Simulation summary

At the DFT-HSE06 level, a vacancy of In beside an adatom of H in free-standing monolayer InSe (remark: not checked against measurements) shows a pair binding energy (positive means attraction) for neutral pair from neutral constituents of 2.69 eV.

At the r2SCAN+rVV10 level, adjacent phosphorus substituents on two selenium sites of the same plane in free-standing monolayer 2H-WSe₂ (remark: not checked against measurements) shows a pair binding energy (positive means attraction) for neutral pair from neutral constituents of 0.08 eV.